First-principles data

Compound, Symmetry, System, Functional, Remark, E_f [eV atom⁻¹], experiment
Hf5Nb2N7, C2/m, -, PET-OMAD-S (machine-learned potential), -, -1.73, -
Ga2SeS, -, sheet, r2SCAN meta-GGA, -, -0.72, -
GeZrBi2Br2, -, sheet, DFT (PBEsol), -, -0.41, -
CrNO4, Cmcm, -, DFT-LDA, doubtful: it includes the strain energy of another functional's geometry, -1.14, -
GaAlO3, Pm-3m, -, r2SCAN meta-GGA, -, -1.69, -
Na4Mn4PAs3, P4mm, -, DFT-LDA, doubtful: it includes the strain energy of another functional's geometry, -0.39, -
YScInN3, Imm2, -, PET-OMat-S+D3(BJ) (machine-learned potential), -, -1.28, -
KLaHf2O6, Pmm2, -, DFT (PBE), doubtful: it includes the strain energy of another functional's geometry, -3.33, -
ordered Ge1.5Si1.5N4, P-6, -, DFT (PBEsol), -, -0.68, -
ScY2InO6, R3, -, r2SCAN meta-GGA, -, -3.37, -
LiAlO2, R3m, -, DFT (PBEsol), -, -2.70, LiAlO2 (phase not stated): formation enthalpy -1188.7 kJ/mol (298 K)
Sr2CoBi2O6, Cmmm, -, PBE+U, -, -2.02, -
SnSb2Te4, R-3m, -, SevenNet-0 (machine-learned potential), doubtful: it includes the strain energy of another functional's geometry, -0.21, "formation enthalpy -140.4 kJ/mol (298 K, EMF)"
LiAuCuIn, F-43m, -, DFT (PBEsol), -, -0.29, -
SnSi2Ge3, Cc, -, r2SCAN meta-GGA, -, 0.04, -
RbKMg2F6, Fm-3m, -, SevenNet-l3i5 (machine-learned potential), -, -3.31, -